With WC, we obtain for CaF2-type PtAl2 a theoretical band gap of 0.00 eV. Measurements on PtAl2 (Fm-3m) find a band gap of 0 eV (a metal, no gap). With PET-OMAD-S (machine-learned potential), we obtain for cubic Sr2Ge (Fm-3m, #225) a shear modulus (Hill average) of 12.26 GPa, a Young's modulus (Hill average) of 31.41 GPa, an elastic constant C11 of 53.62 GPa, an elastic constant C12 of 9.07 GPa, an elastic constant C44 of 8.03 GPa and a Poisson's ratio (Hill average) of 0.281. Calculations on A15 Cr3Si (-1% biaxial strain in the (111) plane) with DFT-LDA yield a density of states within about 0.2 eV of the Fermi level of 0.667 states/eV per atom. With GGA-PBEsol, we obtain for alpha-V2O5 (+3% biaxial strain in the (100) plane) an energy relative to the unstrained cell of 6.553 meV/atom and a mean in-plane stress, positive in tension of 2.515 GPa.